Computed values

HfRu2P2 (space group I4/mmm) by PET-MAD-S 1.6 (machine-learned potential) → bulk modulus 204 GPa
Y3HfAl8 (space group P3m1), at the lattice parameters of Sc3HfAl8 by PBEsol → electronic density of states near the Fermi level (within about 0.4 eV) 0.496 states/eV per atom
PtSi (space group C2/m) by PBEsol → cell parameter a 6.647 Å, length of lattice vector b 3.934 Å, c-axis length 5.338 Å, density ρ 11.61 g/cm³, mean NN distance 2.376 Å, conventional-cell β 113.8 ° [observed: PtSi (MnP type, Pnma): density = 12.4 g/cm³]
Nb (space group Fddd), at 9 GPa by PBEsol → min. optical phonon freq. at Γ (imag. as negative) 17.35 1/cm